Simulation summary

compound & case & theory & remark & IR intensity per cell with the field normal to the surface [km/mol] \\
\hline
α-cristobalite SiO2(101) with a single-silanol density of 4.9 nm⁻² & band of the skeletal bend at C bonded to O and Ru (mixed with the skeletal bend at Ru bonded to six C and O; the highest in wavenumber of 3 such; 2 modes per cell) at the reacting site after the step Ru(chd)(CO)3 → Ru(chd)(CO)2* + CO (chd = 1,3-cyclohexadiene), 1.6 nm² supercell & r2SCAN+rVV10 & not checked against measurements; the product may have lower forms & 9.0 \\
Si(110) surface with all other sites capped by H & band of the Ge-P stretch of PH2 bonded to Ge (one mode per cell) at the reacting site after the step PH3(g) → PH2* + H* (at two bonded surface atoms (bare Ge and bare Ge)), 1.3 nm² supercell & rev-vdW-DF2 & not checked against measurements; the product may have lower forms & 0.7 \\